{"compound": "Rb₂Pb₂Sn₂O₇", "space_group": "P3̄, trigonal", "method": "PBE", "electron effective mass m* [m₀]": 0.80}